{"formula": "Al6C3N2", "sg": "R-3m", "xc": "HSE", "calculated energy band gap [eV]": 1.4}
{"formula": "Na15Ba12AgAs16", "sg": "Cm", "xc": "HSE", "calculated energy band gap [eV]": 0.5}
{"formula": "Rh5GeSi2", "sg": "Pbam", "xc": "r²SCAN", "calculated energy band gap [eV]": 0.0}
{"formula": "caesium pentafluorotellurate(IV)", "sg": "Pbcm", "xc": "HSE", "calculated energy band gap [eV]": 6.9}
{"formula": "K2NiF4-type dicalcium germanate", "xc": "HSE", "calculated energy band gap [eV]": 5.2}
{"formula": "Sc9In3O2", "sg": "P-3m1", "xc": "r²SCAN", "calculated energy band gap [eV]": 0.0}
{"formula": "cubic cobaltous oxide", "sg": "Fm-3m", "xc": "r2SCANh", "calculated energy band gap [eV]": 2.6}
{"formula": "HfTi2O6", "sg": "C2/m", "xc": "HSE", "calculated energy band gap [eV]": 4.7}
{"formula": "Ba2SnSb3", "sg": "Pm", "xc": "r2SCAN+rVV10", "calculated energy band gap [eV]": 0.0}
{"formula": "Ca4N2HI", "sg": "R-3m", "xc": "r2SCAN+rVV10", "calculated energy band gap [eV]": 2.5}
{"formula": "monoclinic HfO2", "sg": "P21/c", "xc": "QSGW", "calculated energy band gap [eV]": 7.4, "measured": "band gap 6.0 eV (monoclinic, approximate)"}
{"formula": "Y2Co15Ga2", "sg": "R-3m", "xc": "r²SCAN", "calculated energy band gap [eV]": 0.0}